Calculated properties

Calculations on the L12 Al3Sc(111) / 4 atomic planes of Mo2N (fcc metal with ordered N in half of its octahedral holes)(001) / L12 Al3Sc(111) junction (listed from the bottom up, matched at 3:5:3 surface cells, strained by up to 2.6%, close-packed rows parallel, the two leads twinned) with r²SCAN (remark: an idealized interface) yield an out-of-plane separation Δz between the adjoining surfaces of Mo2N and the upper Al3Sc of 2.40 Å, a min. N-Al interatomic distance, Mo2N/Al3Sc (top interface) of 2.04 Å, a min. N-Sc interatomic distance, Mo2N/Al3Sc (top interface) of 2.28 Å, a min. Mo-Al interatomic distance, Mo2N/Al3Sc (top interface) of 2.67 Å and a min. Mo-Sc interatomic distance, Mo2N/Al3Sc (top interface) of 2.93 Å.
Calculations on the Al-terminated θ-CuAl2(110) / 3 atomic planes of N-terminated rock-salt TiN(111) / Al-terminated θ-CuAl2(110) junction (films in order from the bottom, supercell of 7/19/7 surface cells, strained ≤ 1.8% to match, close-packed rows of each film at 10° then 10° to those of the film below) with r²SCAN (remark: an idealized interface; a layer is distorted or partly rebuilt; a lower structure may exist) yield an interplanar spacing across the interface between the lower CuAl2 and the TiN of 0.92 Å, a closest Al-N approach between the lower CuAl2 and the TiN of 1.85 Å, a closest Al-Ti approach between the lower CuAl2 and the TiN of 2.69 Å, a closest Cu-N approach between the lower CuAl2 and the TiN of 1.99 Å and a closest Cu-Ti approach between the lower CuAl2 and the TiN of 2.99 Å.